Simulation summary

layered hexagonal GaN alloyed with Mg and W (6.25% and 2.08% of the cation sublattice, respectively), flat layers imposed, unstressed, disorder represented by a single Ga44Mg3WN48 quasirandom cell by DFT-LDA (remark: the same calculation in HSE06 missed its lab check) -> calculated band gap (counting any defect levels) 1.38 eV
layered hexagonal (held flat) GaN with Gd on 33.3% of the cation sites, clamped to the wurtzite phase's (0001) plane at -1% biaxial strain, one quasi-random Ga32Gd16N48 cell by HSE06 on r²SCAN+rVV10 geometries (remark: this method missed its lab check; 4f levels left out) -> calculated band gap (counting any defect levels) 2.36 eV